DFT results

compound, system, theory, remark, mean Te nearest-neighbour bond length [Å], displacement of the Te atom from its ideal lattice site [Å], average distance from the original host atom to its nearest neighbors before substitution [Å]
GaSb (F-43m) with Te on 3.12% of the Sb sites (5.5×10²⁰ cm⁻³), "periodic array of neutral dopants, at the undoped r2SCAN+rVV10 lattice, site symmetry -43m", r2SCAN, not checked against measurements, 2.739, 0.00, 2.643